First-principles data

Calculations on Fe3CoS6 (R-3, No. 148) with PBEsol+DMFT yield a maximum dynamically screened moment of a d shell in the paramagnetic state of 0.669 μ_B, a largest instantaneous d-shell magnetic moment of 1.732 μ_B and a quasiparticle mass renormalization of 1.638. With PBEsol+DMFT, we obtain for Ru4Ni5 (I4/mmm, No. 139) a maximum dynamically screened moment of a d shell in the paramagnetic state of 0.193 μ_B, a largest instantaneous d-shell magnetic moment of 1.581 μ_B and a quasiparticle mass renormalization of 1.493. With PBEsol+DMFT, we obtain for V2PdAsS4 (P312, No. 149) a maximum dynamically screened moment of a d shell in the paramagnetic state of 0.189 μ_B, a largest instantaneous d-shell magnetic moment of 1.803 μ_B and a quasiparticle mass renormalization of 1.207. With PBEsol+DMFT, we obtain for LaMn7O12 (Im-3, No. 204) a maximum dynamically screened moment of a d shell in the paramagnetic state of 3.955 μ_B and a largest instantaneous d-shell magnetic moment of 4.033 μ_B.